{"compound": "Hf4Zr2TiN7", "space_group": "R3m", "system": "C substituting for N (site 4 of 7), 4.76% C", "method": "HSE06", "N(E) within ~0.4 eV of EF [states/eV per atom]": 0.261}
{"compound": "Cu3AsS4", "space_group": "P-43m", "system": "silicon-for-copper substitution (Si_Cu), 1 in every 12 substituted", "method": "LDA", "N(E) within ~0.4 eV of EF [states/eV per atom]": 0.383}
{"compound": "CeNiAlSi3", "space_group": "Cmcm", "method": "HSE06", "computed band gap [eV]": 0.00}
{"compound": "FeTi5N6", "space_group": "C2/m", "method": "r2SCAN+rVV10", "remark": "not the ground state", "N(E) within ~0.4 eV of EF [states/eV per atom]": 0.385, "degree of spin polarisation around EF [%]": -13.06, "largest single-site spin moment (m_max) [μ_B]": 3.394}
{"compound": "Ni4HfMg3", "space_group": "P4/mmm", "system": "(110) face, 4.3 Å thick", "method": "r²SCAN", "N(E) within ~0.2 eV of EF [states/eV per atom]": 0.580}
{"compound": "SnWNbS6", "system": "freestanding sheet", "method": "HSE06", "E_vac − EF [eV]": 5.95}
{"compound": "ordered GaP0.125As0.875", "space_group": "R3", "method": "PBEsol", "lattice parameter a [Å]": 9.742, "lattice parameter c [Å]": 11.95}
{"compound": "MgLa12Al3", "space_group": "P4/mmm", "system": "neutral Al vacancy (site 1 of 2), 32-atom cell", "method": "PBEsol", "N(E) within ~0.4 eV of EF [states/eV per atom]": 1.315}